Simulation summary

stack of two VI2 monolayers
functional: r²SCAN+rVV10
remark: this method failed a lab check: normal stiffness
perpendicular interlayer spring constant per unit area (k_⊥): 35.6 GPa/nm

K(110)–Ga-terminated Ti2GaC(0001) interface
functional: r²SCAN+rVV10
W_sep: 0.87 J/m2
work of adhesion W_ad (at most 2γ_metal): 0.26 J/m2
Young–Dupré contact angle: 0 °
metal–substrate distance: 2.52 Å

cubic MgO(100) with a rhombohedral NiS(11-20) overlayer
functional: r²SCAN+rVV10
shortest nearest-neighbour distance across the interface: 2.72 Å
interface dipole potential: 0.63 eV

cubic ZrRu(110)/orthorhombic BaGeO3(001) interface
functional: r²SCAN+rVV10 with HSE06 band edges
remark: this method failed a lab check: a barrier's change between two metals on one substrate
n-type Schottky barrier height: 0.21 eV
p-type Schottky barrier height: 5.29 eV

tetragonal MnPt(101)/orthorhombic BeSiN2(100) interface
functional: r²SCAN+rVV10 with HSE06 band edges
remark: this method failed a lab check: a barrier's change between two metals on one substrate
n-type Schottky barrier height: 3.93 eV
p-type Schottky barrier height: 2.57 eV

Cr(110)–LaOBr(001) interface
functional: r²SCAN+rVV10 with HSE06 band edges
n-type Schottky barrier height: 1.26 eV

Li(110) on ZnO(10−10) (wurtzite structure)
functional: r²SCAN+rVV10 with HSE06 band edges
n-type Schottky barrier height: -0.25 eV

2D heterostructure W0.5Mo0.5S2/MoS2
functional: r²SCAN+rVV10 with HSE06 band edges
remark: this method failed a lab check: barrier for holes
VBO (bottom layer − the top layer): -0.184 eV

RhSb/AlN(10-10) metal-semiconductor junction
functional: r²SCAN with HSE06 band edges
remark: this method failed its lab check
n-type Schottky barrier height: 2.88 eV
p-type Schottky barrier height: 2.73 eV

Sb in place of Si at the interface of C54-TiSi2(311) on Si(111), 1.3×10¹⁴ per cm²
functional: r²SCAN
remark: an idealized interface; this method failed its lab check
electron barrier change due to interface doping, Φ_Bn(doped) − Φ_Bn(clean): -0.12 eV

orthorhombic SnWO4(010) with a hexagonal Ti3Al(0001) overlayer
functional: r²SCAN+rVV10
remark: this method failed a lab check: work of separation
W_sep: 1.74 J/m2

tetragonal NbAs(103)/hexagonal WS2(0001) interface
functional: r²SCAN+rVV10 with HSE06 band edges
remark: this method failed a lab check: a barrier's change between two metals on one substrate
n-type Schottky barrier height: 0.94 eV
p-type Schottky barrier height: 0.56 eV

tetragonal PdS(110)/cubic Si(110) heterojunction
functional: r²SCAN+rVV10 with HSE06 band edges
VBO (film − the substrate): -0.50 eV
CBO (film − the substrate): -0.74 eV

amorphous Hf0.2Ti0.8O2/InP
functional: r²SCAN with hybrid band edges
remark: a learned potential made the glass; this method failed its lab check
CBO (insulator − the semiconductor): 1.375 eV
VBO (semiconductor − the insulator): 2.102 eV

CoSi/Si(001) metal-semiconductor junction
functional: r²SCAN with HSE06 band edges
remark: this method failed its lab check
n-type Schottky barrier height: 0.68 eV
p-type Schottky barrier height: 0.44 eV
experiment: CoSi on Si: Schottky barrier for electrons 0.68 eV (n-type Si), Schottky barrier for holes 0.38 eV (p-type)

junction between Pb0.5Sr0.5SnO3 and SrZrO3, pseudomorphic on Pb0.5Sr0.5SnO3(001)
functional: a dielectric-dependent hybrid + SOC
remark: this method failed a lab check: barrier for electrons
CBO (second layer − the first layer): 1.707 eV

Fd-3m MgSc2S4(110) on F-43m CuCl(110)
functional: r²SCAN+rVV10
W_sep: 0.70 J/m2
shortest nearest-neighbour distance across the interface: 2.16 Å
interface dipole potential: -0.46 eV

tetragonal GeO2(110)/tetragonal ZnGeAs2(101) heterojunction
functional: r²SCAN+rVV10 with HSE06 band edges
VBO (film − the substrate): -3.42 eV
CBO (film − the substrate): -0.69 eV

junction between β-Ga2O3 and β-In0.5Al1.5O3, pseudomorphic on β-In0.5Al1.5O3(001)
functional: a dielectric-dependent hybrid + SOC
CBO (second layer − the first layer): 0.811 eV
calculated E_g(first layer): 5.037 eV
calculated E_g(second layer): 6.105 eV

I4/mcm Fe2B(211) on C2/m As2Te3(201)
functional: r²SCAN+rVV10
shortest nearest-neighbour distance across the interface: 2.10 Å
interface dipole potential: 0.23 eV

tetragonal BiOBr(001) with a tetragonal K2PtCl4(111) overlayer
functional: r²SCAN+rVV10
W_sep: 0.16 J/m2
shortest nearest-neighbour distance across the interface: 3.30 Å
interface dipole potential: 0.08 eV

cubic TiC(100) with a hexagonal YSi2(10-10) overlayer
functional: r²SCAN+rVV10
W_sep: 2.05 J/m2
shortest nearest-neighbour distance across the interface: 1.83 Å
Φ(film) − Φ(substrate): 0.08 eV

cubic La2O3(110) with a tetragonal InGaP2(112) [zincblende (110)] overlayer
functional: r²SCAN+rVV10
W_sep: 1.38 J/m2
shortest nearest-neighbour distance across the interface: 1.90 Å
interface dipole potential: 2.96 eV

crystalline Ag3Ti on an amorphous HfO2 substrate
functional: r²SCAN with HSE06 band edges
remark: a learned potential made the glass; doubtful
p-type Schottky barrier height: 4.203 eV

junction between Ge and Zn0.875Hg0.125Se, pseudomorphic on GaAs(110)
functional: HSE06 + SOC
VBO (first layer − the second layer): 1.249 eV
calculated E_g(first layer): 0.711 eV
calculated E_g(second layer): 1.851 eV

ZrB12 on CdS(000-1)
functional: r²SCAN
interface energy per unit area: 0.92 J/m2

I-42d ZnSnSb2(110) on I-42d AgInTe2(110)
functional: r²SCAN+rVV10 with HSE06 band edges
remark: not checked against measurements
VBO (film − the substrate): 0.51 eV
CBO (film − the substrate): 0.07 eV

rhombohedral SrUO4(01-12) with a rhombohedral YI3(0001) overlayer
functional: r²SCAN+rVV10
W_sep: 0.25 J/m2
shortest nearest-neighbour distance across the interface: 3.23 Å
interface dipole potential: -0.20 eV

hexagonal CaP(10-10) with a cubic HfIr3(110) overlayer
functional: r²SCAN+rVV10
remark: this method failed a lab check: work of separation
W_sep: 3.37 J/m2

junction between Ga0.5Al0.5N and AlN, pseudomorphic on GaN(0001)
functional: HSE06 + SOC
remark: this method failed a lab check: barrier for holes
VBO (first layer − the second layer): 0.166 eV

cubic Si(111)/cubic Ge(111) heterojunction
functional: HSE
remark: not checked against measurements
VBO (film − the substrate): -0.90 eV
CBO (film − the substrate): -0.49 eV
experiment: the interface of Si with Ge: valence band offset 0.4 eV (Ge's edge is the higher, inferred from common Al2O3 conduction band reference, not a direct heterojunction, internal photoemission), conduction band offset 0.24 eV (in size, 298 K, n-Ge on p-Si heterojunction, capacitance-voltage)

tetragonal CuGaSe2(101) with an orthorhombic V2C(010) overlayer
functional: r²SCAN+rVV10
shortest nearest-neighbour distance across the interface: 1.96 Å
interface dipole potential: -0.80 eV